Calculated properties

ωB97M-V//r2SCAN+rVV10 predicts that the reaction O-Ru(EtCp)* + N2H4 → O-Ru(NHNH2)* + EtCpH (co-reactant's ligand exchange; following O-H* + Ru(EtCp)(dmpd) → O-Ru(EtCp)* + Hdmpd; the grafted Ru is bonded to one O and one OH of the surface; dmpd = 2,4-dimethylpentadienyl) on low-cristobalite SiO₂(101) with 4.9 single silanol groups per square nanometre (1.63 nm² surface cell) (remark: not checked against measurements; the reference surface relaxed to a lower form) has an adsorption energy before reaction (negative if bound) of -1.36 eV, a reaction energy from separated reactants to separated products of 2.53 eV, an energy of reaction from isolated reactants to isolated products, at the best site identified of 2.09 eV, a pre-desorption reaction energy, from separated reactants to adsorbed products of 0.27 eV and an energy required to desorb the gaseous product of 2.27 eV.
RPBE//r2SCAN+rVV10 gives the reaction AsH3(g) → AsH2* + H* (dissociative adsorption; AsH2 goes to the Si adatom and H to the Si rest atom) at an adatom and the nearest rest atom (bare Si and bare Si) on clean silicon (111) surface with a 2×2 array of adatoms (1.54 nm² surface cell) (remark: not checked against measurements) an adsorption energy before reaction (negative if bound) of -0.01 eV and a reaction energy relative to the separated reactants of -1.68 eV.
RPBE//r2SCAN+rVV10 predicts that the reaction NH3(g) → NH2* + H* (dissociative adsorption; NH2 goes to the Ga atom and H to the N atom) at two bonded surface atoms (bare Ga and bare N) on clean GaN(10-10), strained by +3.0% in its plane (1.40 nm² cell) (remark: not checked against measurements) has an adsorption energy before reaction (negative if bound) of -0.97 eV and a reaction energy relative to the separated reactants of -1.36 eV.
HSE06-D3(BJ)//r2SCAN+rVV10 predicts that the etch step *Ga + *AsH2 + HF(g) → *Ga-F + AsH3(g) (HF turning AsH2 into AsH3; once the site has reacted with 1 HF) on GaAs(110), with one OH on each top Ga and one H on each top As (1.35 nm² surface cell) (remark: not checked against measurements; the surface is metastable, as it has a lower form) has an adsorption energy before reaction (negative if bound) of -0.90 eV.
ωB97M-V//r2SCAN+rVV10 gives the etch step *Hf + *OH + HBr(g) → *Hf-Br + H2O(g) (HBr turning OH into H2O) on aminated monoclinic HfO₂(001), with 3.8 bridging NH₂ and 3.8 bridging OH per nm² (1.06 nm² surface cell) (remark: not checked against measurements; the surface is metastable, as it has a lower form) an adsorption energy before reaction (negative if bound) of -0.23 eV.
RPBE//r2SCAN+rVV10 predicts that the etch step HCl(g) → Cl (held as an anion, near the surface but with no covalent bond to it) + H (on 1 OH) (HCl splitting its H-Cl bond, starting over Al and O) on amorphous Al₂O₃ surface with an OH density of 7.2 nm⁻² (1.11 nm² surface cell) (remark: not checked against measurements; one patch of a glass that a learned potential made; the surface is metastable, as it has a lower form) has an adsorption energy before reaction (negative if bound) of -0.09 eV and a reaction energy from the separated reactants to the product of -0.51 eV.
rev-vdW-DF2//r2SCAN+rVV10 predicts that the reaction MoCl5 → MoCl4* + Cl* (dissociative adsorption) on bare Rh(111) facet (0.99 nm² surface cell) (remark: not checked against measurements; its electronic state is in doubt; r2SCAN+rVV10's magnetism here may be an artefact) has an adsorption energy before reaction (negative if bound) of -4.32 eV, a reaction energy relative to the separated reactants of -4.53 eV and a ΔE_rxn from the separated reactants to the product, at the most favourable site found of -4.58 eV.
r2SCAN+rVV10 gives the ligand transfer F* + NbCl5 → Cl* + NbFCl4, which hands Cl to a top Zn atom (originally bonded to 4 F and 1 O) on fluorinated wz-ZnO(10-10), 11.9 F nm⁻² (1.34 nm² surface cell) (remark: not checked against measurements; a ligand has nearly transferred in the adsorbed state; the surface is metastable, as it has a lower form) an adsorption energy before reaction (negative if bound) of -1.73 eV.
rev-vdW-DF2//r2SCAN+rVV10 gives the reaction OH* + EtSH → SEt* + H2O (surface group's replacement) on hydroxylated hexagonal La2O3(0001), with 10.0 OH per nm² (1.20 nm² cell) (remark: not checked against measurements) an adsorption energy before reaction (negative if bound) of -0.48 eV.
RPBE//r2SCAN+rVV10 predicts that the reaction BH3(g) → BH2* + H* (dissociative adsorption) at the two atoms of one dimer (bare Si and bare Si) on clean Si(001)-2×1, with one Sb atom in the nearest like top site that isn't bonded to the site (2.36 nm² cell) (remark: not checked against measurements) has an adsorption energy before reaction (negative if bound) of -1.68 eV and a reaction energy relative to the separated reactants of -1.66 eV.
r2SCAN+rVV10 gives the reaction H2S → SH* + H* (dissociative adsorption) on bare a-InGaZnO₄ (1.16 nm² supercell) (remark: not checked against measurements; one patch of a glass that a learned potential made) a reactant adsorption energy (negative if bound) of -1.12 eV, a reaction energy relative to the separated reactants of -2.08 eV and a reaction energy (from the separated reactants to the product, at the best site found) of -2.31 eV.
rev-vdW-DF2//r2SCAN+rVV10 predicts that the etch step (*Ge)(*GeCl)(*Si)SiCl + Cl(g) → (*Ge)(*Si)SiCl2 + *GeCl• (Cl• breaking the Si-Ge dimer bond, from the Si side) on 2×1-reconstructed Si₀.₅Ge₀.₅(100) surface, one Cl per dimer atom (1.22 nm² surface cell) (remark: not checked against measurements; one random arrangement of the alloy; without the halogen atom's spin-orbit coupling) has an adsorption energy before reaction (negative if bound) of -0.36 eV and a reaction energy from the separated reactants to the product of -1.91 eV.